Calculated properties

Task: estimate the GGA-PBEsol result for PbCdSn2S4 [C2/m].
Answer: Voigt–Reuss–Hill shear modulus 25.55 GPa, Young's modulus (Voigt–Reuss–Hill average) 66.93 GPa, highest Gamma-point phonon wavenumber of the calculated cell 241.9 cm-1, Poisson's ratio νH in the Hill approximation 0.310, polycrystalline longitudinal sound velocity 3.903 km/s and transverse wave speed cT in a polycrystalline solid 2.049 km/s

Task: estimate the r²SCAN result for Nb6WMo5(0 0 1) [Immm, orthorhombic] (20.3-Å-thick slab).
Answer: average nearest-neighbor distance ⟨dNN⟩ 2.760 Å, separation of the film's two opposite outermost atomic planes 18.12 Å and minimum interatomic distance 2.727 Å

Q: What does r²SCAN give for a Ge-for-Al substitution (site 1 of 3) in TiAl5 [C2/m, monoclinic] (on 1 of 30 sublattice sites)?
A: The D(E) averaged from about 0.4 eV below to about 0.4 eV above EF is 0.576 states/eV per atom.

Task: estimate the r2SCAN+rVV10 result for a Bi-for-Mg substitution in Mg2Sc3MnS8 [R-3m, rhombohedral] (on 1 of 4 sublattice sites).
Answer: substitution energy E_sub 2.8 eV